{"formula": "wurtzite gallium nitride", "case": "Mn_Ga-Ca_Ga complex, q = -1, S = 2, approx. Cs point group", "xc": "DD-PBE0 on HSE06 geometries", "net spin on all the Ca atoms [electrons]": 0.00, "net spin on all the Ga atoms [electrons]": 0.11, "net spin on all the Mn atoms [electrons]": 3.73, "net spin on all the N atoms [electrons]": 0.15}